First-principles data

Formula, Case, Method, Remark, Binding-energy shift of the Mg 2p photoemission peak from its position in the defect-free material [eV]
rock-salt MgO, "B_Mg–H_i center, charge +2, atom: Mg with 6 O at 1.99 to 2.18 Å and 1 B at 2.42 Å, 2.4 Å from the defect", HSE06 ΔSCF on r2SCAN geometries, "such values missed their lab check, which had only other elements; the frozen core may make Mg's shifts 10 to 20% too large", 1.06